- Zn$_{2}$GeO$_{3}$ (#19): DFT-r2SCAN heat of formation -1.50 eV/atom